DFT results

When an O atom (bonded to 3 In and 1 Zn; 3.94 Å from the defect) at an O vacancy holding two H (charge +2; as one H on metal and a hydroxyl; the missing O was bonded to 2 In and 1 Zn; nearest metals In at 1.9 Å, Zn at 2.3 Å, In at 2.6 Å, Ga at 2.9 Å and Ga at 3.3 Å) in a-In–Ga–Zn–O with cation ratio In:Ga:Zn = 3:2:1 is calculated with LAK on r2SCAN geometries (remark: such values missed their lab check; a learned potential made the glass), the quadrupole coupling C_Q of ¹⁷O is 2.86 MHz.
We ran r2SCAN with half a core hole on an O atom (neighbours Ga at 1.86 Å (which has 4 O), Ga at 2.04 Å (5 O), Zn at 2.12 Å (4 O), In at 2.24 Å (6 O)) in a-In–Ga–Zn–O with cation ratio In:Ga:Zn = 2:1:2 (sample 2, generated by quenching, no defect introduced, smeared by 1 eV, energy axis anchored to the peak position measured for ZnO) (remark: not checked against measurements; a learned potential made the glass) and found that its peak cross-section of the O K-edge absorption (1st of 2 peaks) is 1.37 Mb and its peak cross-section of the O K-edge absorption (2nd of 2 peaks) is 0.64 Mb.
We ran r2SCAN molecular dynamics on one impact of a neutral 15 eV Ar atom on bare monoclinic HfO2(-111) (incident along the normal, aimed at a point 0.1 Å from the highest Hf atom, on a line that passes 1.69 Å from O at the top and 0.10 Å from Hf 0.9 Å below the top, slab at 0 K) (remark: one trajectory, not a mean) and found that its kinetic energy of the atoms that stay (at the run's end, after 154 fs) is 2.58 eV, its gain in potential energy (at the run's end, after 154 fs) is 5.18 eV and its energy carried off by the damping that stands for the surrounding solid (at the run's end, after 154 fs) is 0.19 eV.
We ran scalar-relativistic r2SCAN on an isolated pair of neutral Be and Ar atoms (lowest electronic state found, positive if the Ar end is positive) and found that its dipole moment (0.3 Å apart) is -3.75 D, its dipole moment (0.35 Å apart) is -3.37 D, its dipole moment (0.4 Å apart) is -3.05 D, its dipole moment (0.45 Å apart) is -2.78 D, its dipole moment (0.5 Å apart) is -2.56 D and its dipole moment (0.6 Å apart) is 1.30 D.
When the gas-phase dissociative ionization e⁻ + GaHF2 → GaHF⁺ + F + 2 e⁻ is calculated with B2GP-PLYP-D3(BJ)//ωB97X-D3(BJ) (remark: not checked against measurements), the thermochemical threshold energy at 0 K is 13.37 eV.
We ran HSE06 ΔSCF on r2SCAN+rVV10 geometries on a Hf atom (in C6H15HfN2; bonded to 2 N and C, and to 2 O of the surface) of the adsorbed product of the step O-Hf(NEtMe)3* → O-Hf(NEtMe)(NMeCHMe)* + HNEtMe (earlier: Hf(NEtMe)4 binds at O-H and loses NEtMe as HNEtMe) on α-cristobalite SiO2(101) surface with 4.9 single silanol groups per nm² (0.61 nm⁻² coverage) (remark: its lab check passed, but had no case like this; its calibration, in a metal, may not carry over; the product may have lower forms; less sure for a transition metal in a compound) and found that its core-level Hf 4f7/2 binding energy (from the vacuum level of the adsorbate-free surface, calibrated to one measured line) is 20.83 eV.
We ran PBEsol ΔSCF on r2SCAN geometries on a Zr atom (bonded to 5 O at 2.04 to 2.15 Å and 2 Pt at 2.83 to 3.41 Å; 2.5 Å into the amorphous ZrO2 from the electrode's outer plane) in a stack of amorphous ZrO2 between Pt(111) electrodes (remark: atoms' shifts narrowly missed their lab check; one small model of the interface; the shift's zero is unsure by a few tenths of an eV) and found that its core-level Zr 3d binding-energy shift (relative to the mean line 3 to 5.5 Å from the metal in the amorphous ZrO2) is -0.46 eV, its initial-state part of the Zr 3d shift (relative to the mean line 3 to 5.5 Å from the metal in the amorphous ZrO2) is -0.11 eV and its final-state (screening) part of the Zr 3d shift (relative to the mean line 3 to 5.5 Å from the metal in the amorphous ZrO2) is -0.35 eV.
We ran r2SCAN+rVV10 on P21/c ZrO2 with 3.12% of the cations replaced by Ca and 6.25% by Ta (unstressed, disorder represented by a single Zr29Ta2CaO64 quasirandom cell) and found that its mean static permittivity (at fixed strain) is 20.2, its lowest principal static permittivity (at fixed strain) is 16.2, its middle principal static permittivity (at fixed strain) is 21.3 and its highest principal static permittivity (at fixed strain) is 23.0.
We ran PBEsol on HSE06 geometries on the mean line of the regular O atoms inside the β-Ga2O3 in a stack of β-phase Ga2O3(-201) with an amorphous Al2O3 overlayer (remark: one small model of the interface; the glass has partly ordered) and found that its standard deviation over atoms of the initial-state O 1s shift is 0.21 eV.
We ran r2SCAN+SOC + Boltzmann transport with a constant mean free path on kingstonite (Rh3S4) (r2SCAN cell and atomic positions, with b > a > c) (remark: not checked against measurements) and found that its transverse orbital magnetoresistance Δρ/ρ (averaged over three axes, with field times mean free path at 100 T nm) is 0.82 %, its transverse orbital magnetoresistance Δρ/ρ (averaged over three axes, with field times mean free path at 1000 T nm) is 29 %, its longitudinal orbital magnetoresistance Δρ/ρ (averaged over three axes, with field times mean free path at 100 T nm) is 0.46 % and its longitudinal orbital magnetoresistance Δρ/ρ (averaged over three axes, with field times mean free path at 1000 T nm) is 20 %.
When H_i point defect near the interface of a-HfO2 on a-InGaZn4O7 (z = 4.7 Å into a-HfO2 (z = 0 at interface 1), nearest bonded atoms 1 O at q = +1 and 3 Hf at q = -1) is calculated with HSE06 hybrid DFT (remark: one site in one model; this method missed its lab check), the isotropic H-1 hyperfine coupling of the atom with the most spin (charge state 0) is 828.3 MHz.
We ran scalar-relativistic ωB97M-V on an isolated neutral Cu–Nb atom pair (lowest electronic state obtained, classical binary collision, repulsive part of the potential only, energy in the centre-of-mass frame) (remark: not checked against measurements) and found that its momentum-transfer cross section (at 100 eV) is 3.84 Å², its momentum-transfer cross section (at 300 eV) is 2.43 Å², its momentum-transfer cross section (at 1000 eV) is 1.38 Å² and its momentum-transfer cross section (at 3000 eV) is 0.742 Å².
We ran a collision-limit estimate on ωB97M-V//PBE0-D3(BJ) on the gas-phase reaction BH2(CF3) → BH(CF3) + H (remark: not checked against measurements) and found that its log10 of an upper bound on the high-pressure rate constant in s⁻¹ (200 °C) is -33.2, its log10 of an upper bound on the high-pressure rate constant in s⁻¹ (300 °C) is -24.4 and its log10 of an upper bound on the high-pressure rate constant in s⁻¹ (400 °C) is -18.3.
We ran RPBE-D3//r2SCAN+rVV10 on Ta(NtBu)(NEt2)3 adsorbed on 4H-SiC(0001), with one OH on each top Si atom (associative (non-dissociative) adsorption at 0.56 nm⁻²) (remark: not checked against measurements; an idealized termination) and found that its adsorption energy (negative if bound) is -0.94 eV.
We ran PBEsol on r2SCAN+rVV10 geometries on a free-standing (101) film of 12 cation layers cut from polar orthorhombic (Pca21) ZrO2 (polar axis c, with 3 H2O taken up on each face and 1 × (H⁺ taken off on the positive face and H⁺ added on the negative face) per 37 Å² cell) (remark: not checked against measurements; sensitive to the arrangement of H) and found that its vacuum level at the polarization's positive face minus that at its negative face is 0.10 eV.
We ran CCSD(T)//ωB97X-D3(BJ) on dissociative ionization of gaseous MoSCl into MoCl + S⁺ + 2 e⁻ by electron impact (remark: not checked against measurements; a large triples correction) and found that its thermochemical threshold energy at 0 K is 14.75 eV.
We ran harmonic transition-state theory on RPBE//rev-vdW-DF2 on EtCp + O → cyclo[C(CHCH3)CHCHCHCH] + OH (all species adsorbed on Mo(110)) and found that its log10 of the forward rate constant in s⁻¹ (200 °C, per site at unit coverages) is -0.8, its log10 of the forward rate constant in s⁻¹ (300 °C, per site at unit coverages) is 1.5, its log10 of the forward rate constant in s⁻¹ (400 °C, per site at unit coverages) is 3.2 and its log10 of the backward rate constant in s⁻¹ (300 °C, per site at unit coverages) is 9.0.
When v_Ti-v_O in rutile (TiO2) (charge -2, atom: O with 2 Ti at 1.82 Å, 2.0 Å from the defect) is calculated with PBEsol ΔSCF on r2SCAN geometries (remark: such values missed their lab check), the core-level O 1s binding-energy shift (relative to the perfect crystal) is -0.21 eV.
When the reaction Zn(SCH3)2* + 2 H* (on O) → Zn vacancy holding 2 H + Zn(SCH3)2(g) at a top Zn atom (originally bonded to 3 O) on clean w-ZnO(10-10) (in-plane supercell area: 1.34 nm2) is calculated with r2SCAN+rVV10 (remark: not checked against measurements; a state may be metastable), the desorption energy of the etch product is 3.65 eV.
We ran a collision-limit estimate on CCSD(T)//PBE0-D3(BJ) on the gas-phase reaction MnCp(CO)2(NCMe) → MnCp(CO)(NCMe) + CO (NCMe: acetonitrile) (remark: not checked against measurements) and found that its log10 of an upper bound on the high-pressure rate constant in s⁻¹ (200 °C) is -0.7, its log10 of an upper bound on the high-pressure rate constant in s⁻¹ (300 °C) is 2.9 and its log10 of an upper bound on the high-pressure rate constant in s⁻¹ (400 °C) is 5.3.
We ran ωB97M-V//ωB97X-D3(BJ) on the gas-phase dissociation W(OMe)4⁺ → W(OMe)3 + OCH3⁺ (rearranged) (remark: not checked against measurements) and found that its dissociation energy at 0 K is 5.09 eV.
When the aqueous cleavage of the Si-N bond of Si(CH2SiH3)(OH)2-NHSiH3 (a cluster model of SiCN) by F⁻ (3 further explicit waters, etchant at 1 mol/L, associative path) is calculated with ωB97M-V/SMD//B3LYP-D4 (remark: this method missed its lab check; the change with temperature is unreliable; ωB97M-V's Si-N barriers are far below those from measured etch rates), the Gibbs energy barrier at 80 °C (largest rise from the reactants or any minimum reached first) is 93.9 kJ/mol and the log10 of the Eyring rate per bond in s⁻¹ (80 °C, 1 mol/L of etchant) is -1.0.
We ran ωB97X-D3(BJ) on gaseous GeCl(NMe2)⁺ (doublet, cation of: chloro(dimethylamido)germanium) and found that its Ge-Cl distance is 2.120 Å, its Ge-N distance is 2.061 Å and its Cl-Ge-N angle is 94 degrees.
When the gas-phase reaction GeI4 → GeI3 + I is calculated with a collision-limit estimate on CCSD(T)//PBE0-D3(BJ) (remark: not checked against measurements), the log10 of an upper bound on the high-pressure rate constant in s⁻¹ (200 °C) is -6.9, the log10 of an upper bound on the high-pressure rate constant in s⁻¹ (300 °C) is -2.6 and the log10 of an upper bound on the high-pressure rate constant in s⁻¹ (400 °C) is 0.5.